First-principles data

Ca2CoTeO6 in P21/c; PBEsol; elastic Debye temperature 476.6 K
In5Al3P3As5 in Pm, substitutional Te impurity at the As site (Te_As) (site 5 of 5), 1 in 10; TM (remark: doubtful: it includes the strain energy of another functional's geometry); substitution energy 0.98 eV
Ti7Ni3 in P6_3mc; EAM (force field) (remark: without LO-TO splitting); highest zone-center phonon 338 cm-1
CrPd2O6 in C2/m; rVV10; lowest optical phonon at the zone centre (negative if imaginary) 120.0 cm⁻¹
YRu2GeP in I4mm, substitutional Ni impurity at the Ru site (Ni_Ru), 1 in 10; HSE06; density of states within about 0.4 eV of the Fermi level 0.275 states/eV per atom
LaAgSeSO8 in P3m1; SCAN+rVV10; median energy of the optical transitions 10.00 eV
OsAl2(0 0 1) in I4/mmm, 12.4 Å film; WC; work function 3.17 eV
beta-Ti3Au, substitutional Ni impurity at the Ti site (Ni_Ti), 1 in 24; r2SCAN; substitution energy 0.39 eV
Mg2PbMnO6 in R3, substitutional Sb impurity at the Pb site (Sb_Pb), 1 in 4; r2SCAN; net spin moment of the cell 13 μB; largest spin moment on one atom 2.918 μB
FeBi2 in I4/mcm, substitutional Sn impurity at the Bi site (Sn_Bi), 1 in 16; PBEsol; density of states within about 0.4 eV of the Fermi level 0.910 states/eV per atom; spin polarisation near the Fermi level -53.84 %; largest spin moment on one atom 2.467 μB
Ag2Cu4Al in R3m; mBEEF (remark: doubtful: it includes the strain energy of another functional's geometry); formation energy 0.05 eV/atom
Sr2Au3Al4Sb in P-4m2, In substituting for Au (4-fold site), 1 in 12; LDA; density of states within about 0.4 eV of the Fermi level 0.400 states/eV per atom
Hf2Ge in I4/mcm, Ga substituting for Ge, 1 in 8; PBEsol; substitution energy 0.69 eV
Nb5Si3 in P63/mcm, Bi substituting for Si, 16.7% Bi; r²SCAN+SOC (remark: doubtful: the average over energy may be far from the value at the Fermi level itself, and can even change the other way); density of states within about 0.4 eV of the Fermi level 0.532 states/eV per atom
Y3Sc2InN6 in C2, substitutional Ca impurity at the Y site (Ca_Y) (site 1 of 3), 1 in 9; AM05 (remark: doubtful: it includes the strain energy of another functional's geometry); substitution energy 2.50 eV
NbCrTe5 in P2_1/m; PBEsol; density of states within about 0.4 eV of the Fermi level 0.348 states/eV per atom; spin polarisation near the Fermi level 28.28 %; shear modulus (Hill average) 19.43 GPa; Young's modulus (Hill average) 49.49 GPa; largest spin moment on one atom 2.907 μB; Poisson's ratio (Hill average) 0.273
LaRh2P2 in P3_221; BEEF-vdW; density of states within about 0.4 eV of the Fermi level 0.599 states/eV per atom
Ti2Nb4Co7 in R3m, substitutional Hf impurity at the Ti site (Hf_Ti) (15-fold site), 1 in 8; r2SCAN; density of states within about 0.4 eV of the Fermi level 1.061 states/eV per atom; spin polarisation near the Fermi level -5.20 %; net spin moment of the cell 36.45 μB; largest spin moment on one atom 1.831 μB
demicheleite-(Cl) (bismuth thiochloride) in Pnma, substitutional Mg impurity at the Bi site (Mg_Bi), 25% Mg; r²SCAN+D3(BJ); lattice constant a 8.384 Å; lattice constant b 3.940 Å; lattice constant c 9.155 Å; mean distance from the doped site to its 5 nearest neighbours 2.566 Å; change in volume per atom -2.748 %
Y2Sc2Ge2N(1 0 0) in I4/mmm, 4.3 Å film; r2SCAN; density of states within about 0.2 eV of the Fermi level 1.031 states/eV per atom
Rb4IBr3F4 in Amm2; SevenNet-l3i5 (machine-learned potential); volume 29.1 Å³/atom
Ag2SiTe3 in Cc; PBEsol (remark: without LO-TO splitting); highest zone-center phonon 360 cm-1
WMoGe4, (110) thin film, about 9 Å thick, with Ta for the outermost Mo; HSE12; calculated band gap 0.00 eV
α-titanium in P6_3/mmc, Ir substitutional (Ir_Ti), 1 in 36; r2SCAN; substitution energy -1.19 eV
Hf5Zn in P4/mmm; r²SCAN+D3(BJ); density of states within about 0.2 eV of the Fermi level 1.065 states/eV per atom
HfZr3Nb, (010) thin film, about 14 Å thick (on the ordered crystal's own axes), with Ti for the outermost Zr; PBEsol; density of states within about 0.2 eV of the Fermi level 1.451 states/eV per atom
FeAl2 in Fddd, Mn substituting for Fe, 1 in 16; r²SCAN+rVV10 (remark: doubtful); substitution energy -1.78 eV
CsLiPbSe2(1 1 0) in C2/m, 8.6 Å film; PBEsol; ionization potential 3.86 eV
Ta3W2 in I4/mmm, Re substituting for W, 1 in 10; LDA; density of states within about 0.4 eV of the Fermi level 0.851 states/eV per atom
MgV6P4 in P-6m2; BEEF-vdW; density of states within about 0.4 eV of the Fermi level 0.858 states/eV per atom
wolframite-type magnesium wolframate, substitutional As impurity at the W site (As_W), 1 in 8; r2SCAN; net spin moment of the cell 1 μB; largest spin moment on one atom 0.361 μB
SrV2O5 in Pmmn, Fe substituting for V, 1 in 8; r2SCAN (remark: doubtful: the moment doesn't fit the electron count, so bands are partly filled on this k-mesh); net spin moment of the cell 3.626 μB; largest spin moment on one atom 3.680 μB